Calculated properties

We ran RPBE on r²SCAN geometries on the recoil ejection of SiBr from the surface of initially clean Si(100)-p(2×2) (asymmetric dimers) with 6.8 Br/nm² added (whole SiBr group kicked along the outward surface normal, 3 Si–Si bonds to the surface, group's Si atom 2.10 Å below the topmost atom, 1.18 nm² cell, 0 K) (remark: the same calculation in r2SCAN missed its lab check on differences between elements' cohesive energies) and found that its frozen-atom removal energy (to take neutral SiBr far away with every atom frozen) is 5.21 eV. We ran PBEsol on r²SCAN geometries on the recoil ejection of HCl from the surface of rearranged form of bare monoclinic HfO2(001), then modified (added HCl: 8.5 per nm²) (0 K, 1.06 nm² cell, kick of HCl as one unit along the outward surface normal, not covalently bound, Cl outermost) (remark: not checked against measurements) and found that its frozen-atom removal energy (to take neutral HCl far away with every atom frozen) is 0.15 eV.